AM05 run on NbRu2Ni (P4/mmm) finished: electronic DOS in a window of about ±0.2 eV centered on the Fermi energy = 0.846 states/eV per atom, average Fermi velocity = 4.238 10⁵ m/s
PBEsol run on FeNi₃ (I4/mmm, #139) finished: electronic DOS in a window of about ±0.2 eV centered on the Fermi energy = 0.998 states/eV per atom, average Fermi velocity = 2.406 10⁵ m/s, DOS spin polarization near E_F = -66.01 %, largest atomic spin magnetic moment = 2.783 Bohr magnetons [measured: FeNi3 (Cu3Au type, Pm-3m): ordered moment 2.99 μB (for Fe, ordered state)]
HISS run on BaZnIn₃ (I-4m2, #119) finished: electronic DOS in a window of about ±0.2 eV centered on the Fermi energy = 0.269 states/eV per atom, G_VRH = 21.52 GPa, VRH-averaged elastic modulus E = 55.30 GPa, C11 = 70.10 GPa, C12 = 21.64 GPa, C13 = 31.17 GPa
r²SCAN run on MnFe2Co3 (P4/mmm), +2.4% biaxial strain in the (110) plane, other dimensions held finished: electronic DOS in a window of about ±0.2 eV centered on the Fermi energy = 0.263 states/eV per atom, DOS spin polarization near E_F = 11.13 %, largest atomic spin magnetic moment = 3.465 Bohr magnetons, strain-induced change in total energy = 19.21 meV atom⁻¹, half-trace of the in-plane stress tensor (compression negative) = 10.38 GPa